First-principles data

B1 La1 Pd1 Pt3 (space group P-31m), neutral boron vacancy (VB), calculated in a cell of 36 atoms by GGA-PBEsol → density of states within about 0.4 eV of the Fermi level 0.382 states/eV per atom
Co1 Mo15 (space group Pm-3m) by GGA-PBEsol → density of states within about 0.4 eV of the Fermi level 0.810 states/eV per atom, spin polarisation near the Fermi level -3.81 %, largest spin moment on one atom 1.301 μB